Computed values

antiperovskite CInSc3 by r2SCAN + Boltzmann transport with electron-phonon scattering (remark: this method missed its lab check; its Fermi surface is small, so slight doping could change this greatly) -> intrinsic (phonon-limited) resistivity ρ at 295 K 27.4 μΩ·cm, electron mean free path at 295 K, ρλ/ρ_ph 83.5 nm
zinc-blende Si0.5Ge0.5 [F-43m], interstitial carbon (C_i), an ordered alloy, net spin 0 μB at charge 0 and 1 μB at charge -1 by r²SCAN (remark: such energies were too low in their lab check) -> vertical optical emission energy, conduction band to defect, charge 0 before capture 0.12 eV, vertical electron photoionization energy of the defect in charge state -1 0.31 eV, classical (Franck-Condon) emission energy for radiative hole capture at charge -1 0.46 eV, vertical optical transition energy for hole ionization at q = 0 0.66 eV
amorphous InGaZnO4, Ga atom (bonded to 4 O at 1.83 to 1.90 Å), defect-free, quenched sample 4 by LAK on r2SCAN geometries (remark: such values missed their lab check; a learned potential made the glass; the sign means little, as η is near 1) -> ⁷¹Ga quadrupolar coupling constant C_Q -14.7 MHz
amorphous Al2O3 film surface with an areal OH density of 7.2/nm², SiHCl3 adsorbed, 1.11 nm² cell by transition-state theory on ωB97M-V//r2SCAN+rVV10 (remark: not checked against measurements; includes a surface proton's move; one patch of a glass that a learned potential made; the slab has a lower form) -> activation energy for molecular desorption from the Arrhenius equation at 250 °C 0.94 eV, base-10 logarithm of the rate constant for desorption of the intact molecule in s⁻¹ at 150 °C 6.4, base-10 logarithm of the rate constant for desorption of the intact molecule in s⁻¹ at 250 °C 8.6, base-10 logarithm of the rate constant for desorption of the intact molecule in s⁻¹ at 350 °C 10.0, base-10 logarithm of the rate constant for desorption of the intact molecule in s⁻¹ at 450 °C 11.0
Ge dangling bond (back-bonds to two Ge and one Si) near the interface of SiO2 on strain-relaxed Si0.25Ge0.75(001), 0.5 Å into the Si0.25Ge0.75 from interface 2, Fermi level at the VBM of Si0.25Ge0.75, against H2 molecules by HISS (remark: one site in one model; not checked against measurements) -> E_f from the H-passivated site, q = +1 1.32 eV, E_f from the H-passivated site, q = 0 1.00 eV, E_f from the H-passivated site, q = -1 1.63 eV
amorphous In-Ga-Zn oxide (In:Ga:Zn = 4:2:3), O atom (bonded to 1 In, 1 Ga and 2 Zn; 3.47 Å from the defect) at interstitial H (charge -1; as a hydroxyl; nearest metals Zn at 2.3 Å, Zn at 2.3 Å, Zn at 2.5 Å, In at 2.7 Å and In at 3.1 Å) by r²SCAN (remark: not checked against measurements; a learned potential made the glass; it may ionize in a larger cell; metals trap two of the electrons, and in HSE06 such forms are almost never as stable as charge +1; without the cell's charged background, about 0.2 eV higher per unit of positive charge; with the core hole its sign may differ) -> initial-state O 1s core-level binding energy shift relative to the O average in the defect-free film 0.81 eV, change in the atom's initial-state O 1s binding energy on introducing the defect -0.08 eV
gas-phase DEA channel Mo(CO)3(NH3) + e⁻ → Mo(CO)2(NH3)⁻ + CO by B2GP-PLYP-D3(BJ)//ωB97X-D3(BJ) (remark: not checked against measurements) -> thermochemical threshold at 0 K 1.93 eV
polar o-ZrO2 with 6.25% of the cations replaced by Ti, (111) film at +1% biaxial strain, one quasi-random Zr30Ti2O64 cell, uniform polarization reversal with oxygen crossing the cation planes, through Pbcm by HSE06 on r2SCAN+rVV10 geometries (remark: not checked against measurements) -> ferroelectric switching barrier 167.2 meV per formula unit
gaseous SiMe3(NH2)⁺, doublet, cation of: aminotrimethylsilane by ωB97X-D3(BJ) -> stockholder (Hirshfeld) charge on Si 0.49 e, Hirshfeld charge q of the least positively charged methyl ligand 0.02 e, most positive net charge on a single CH3 ligand from Hirshfeld population analysis 0.06 e, Hirshfeld partial charge on the amido ligand 0.40 e, unpaired spin population on silicon from Hirshfeld analysis 0.05, minimum Hirshfeld spin population on a single methyl ligand 0.01
rutile SnO2 [P42/mnm], Fe on Sn's site, charge +1, spin 3/2, about D2h symmetry by DD-PBE0 on HSE06 geometries (remark: the ground state is unsure) -> sum of Fe atomic spin populations 3.12 electrons, sum of O atomic spin populations -0.16 electrons, sum of Sn atomic spin populations 0.03 electrons
F interstitial in 2:1:2 (In:Ga:Zn) amorphous In-Ga-Zn oxide, mean over 3 sites with 2 In + 1 Zn around the defect's anion, Fermi level at the conduction band minimum, against ½F2 by HSE (remark: a learned potential made the glass; not checked against measurements) -> E_f (q = -1) -3.07 eV
solid copper 2,4-pentanedionate (Cu(C5H7O2)2), molecular crystal, space group P21/c, 2 formula units per primitive cell by PBE0-D4//rev-vdW-DF2 (remark: the same calculation in rev-vdW-DF2 missed its lab check on differences between like compounds) -> E_sub (no ZPE or thermal corrections) 126.2 kJ mol⁻¹, subl. enthalpy (298 K) 121.8 kJ mol⁻¹, D4 dispersion contribution to the static sublimation energy 119.3 kJ mol⁻¹
amorphous SiO2 surface model (OH coverage = 4.1 nm⁻²), band of the skeletal bend at C bonded to two C and Si (mixed with the C-C stretch of CH bonded to two C; Si-C stretch of C bonded to two C and Si; one mode per cell) at the reacting site after the step O-H* + SiPh(OMe)3 → O-SiPh(OMe)2* + MeOH, 1.5 nm² cell by rev-vdW-DF2 (remark: such values missed their lab check in r2SCAN+rVV10; one small patch, and a learned potential made the glass; the product may have lower forms) -> vibrational frequency in the harmonic approximation 1117 cm^-1
nickel replacing one host atom in the outermost plane of the palladium (111) surface by r2SCAN+rVV10 on rescaled rev-vdW-DF2 geometries (remark: the same calculation in rev-vdW-DF2 missed its lab check on pure metals; magnetic, but relaxed without spin; reference state: magnetic, but relaxed without spin) -> impurity segregation energy, E(this site) − E(same site type 4.5 Å deep) 0.23 eV
clean TiN(100) slab, O atom (bonded to H and C, and to Ti of the surface) of intact adsorbed tBuCOOH, coverage 0.86 per nm² by r2SCAN on r2SCAN+rVV10 geometries (remark: at best metastable, as a reacted form is lower) -> ground-state Bader charge of O -1.16 e, Bader charge of O with the core hole (hole charge included) -1.02 e, gain in QTAIM electron population of the adsorbate due to the core hole (exaggerates the charge transfer) 0.55
substitutional Nb on the Ta site at the 180° (11-20) domain wall of LiTaO3 (R3c), the Y wall, charge 0, defect at (0, 0, 0) of the non-polar parent's rhombohedral cell, one defect per 81 Å² of wall by LDA on r2SCAN+rVV10 geometries (remark: not checked against measurements) -> energy barrier for the domain wall to step through the defect in the easier direction 0.131 eV, activation energy for the domain wall to step through the defect (harder direction) 0.131 eV, overall migration barrier of the domain wall past the defect in the easier direction 0.151 eV, largest overall uphill energy for the domain wall to get past the defect, harder of the two directions 0.151 eV, domain-wall motion barrier without the defect, for the same wall area 0.126 eV
an isolated pair of neutral Cd and Ba atoms, lowest electronic state found, classical scattering by the repulsive part of the potential, by centre-of-mass energy by scalar-relativistic CCSD(T) (remark: not checked against measurements; less sure, as one determinant describes the pair poorly) -> MTCS at 100 eV 5.71 Å², MTCS at 300 eV 3.64 Å², MTCS at 1000 eV 2.09 Å², MTCS at 3000 eV 1.12 Å²
HF adsorption on chlorinated rutile-phase TiO2(110) (2.6 Cl_t and 2.6 Cl_br per nm²), coverage 0.87 per nm², intact by r2SCAN+rVV10 -> Bader charge on the adsorbate (net, positive for electron loss) -0.06 e, vacuum energy level shift on adsorption -0.03 eV
iPrOH adsorbed on a free monolayer of h-BN, coverage 0.74 per nm², intact by ωB97M-V//r2SCAN+rVV10 (remark: not checked against measurements) -> ΔE_ads (negative means binding) -0.35 eV
IrAl [Pm-3m], H trapped at a vacancy of Ir, H next to 1 Ir and 4 Al, including the vacancy's formation, H taken from H2 gas, removed Ir referred to the pure element by PBEsol on rescaled r2SCAN geometries (remark: not checked against measurements; the real crystal is probably full of vacancies, unlike this ideal one) -> heat of solution without zero-point correction 1.19 eV, dissolution energy with r2SCAN zero-point correction 1.27 eV
self-trapped holes (a peroxide at charge +2) in amorphous Ga-Zn oxide (Ga:Zn = 1:5), on atoms within a few Å of an O site at the top of the valence band, originally bonded to Zn at 1.89 Å, Zn at 1.90 Å, Zn at 1.92 Å, Fermi level at the conduction band minimum, against the perfect film by HSE06 (relaxed in HSE06) (remark: a learned potential made the glass; not checked against measurements, and a related check on crystals missed; one site in one model) -> E_f (q = +2) 3.83 eV, E_f (q = +1) 1.97 eV
the aqueous cleavage of the Si-O bond of SiF3-OPO(OH)2 (a cluster model of phosphosilicate glass) by OH⁻, 3 further explicit waters, etchant at 1 mol/L, an alternative to the lowest path found, associative path by PBE0-D3(BJ)/SMD//B3LYP-D4 (remark: this method missed its lab check) -> largest free energy barrier at 25 °C measured from the reactants or any preceding minimum 25.7 kJ mol⁻¹
monoclinic hafnium oxide, interstitial carbon (C_i), net spin 1 μB at charge +1 and 0 μB at charge 0 by HSE (remark: the host also self-traps holes; such barriers missed their lab check, and real ones can be far lower) -> Marcus-theory energy barrier to hole capture, initial charge 0 0.79 eV
polar o-ZrO2 with 6.25% of the cations replaced by Si, (001) film at -2% biaxial strain, one quasi-random Zr30Si2O64 cell, uniform polarization reversal with the polar and spacer layers swapping roles by r2SCAN+rVV10 -> mean anion displacement relative to the cations 0.410 angstrom, Z* of an anion averaged over its travel -2.03 e